Calculations on cubic SrF2 (Fm-3m) with r²SCAN+U, scaled to measurement yield an energy of Mn²⁺'s emission from r2SCAN+U of 2.39 eV. With r²SCAN+U, scaled to measurement, we obtain for Li2Cu2Mg2PH4Cl9 (P1, #1) (remark: relaxed in a mixed state, so perhaps too high) an energy of Mn²⁺'s emission from r2SCAN+U of 2.50 eV. With r²SCAN+U, scaled to measurement, we obtain for Mg3Al14O24 (P-3m1, #164) an energy of Mn²⁺'s emission from r2SCAN+U of 2.41 eV. With r²SCAN+U, scaled to measurement, we obtain for LiMg2ZnInO5 (Cm, #8) an energy of Mn²⁺'s emission from r2SCAN+U of 1.73 eV.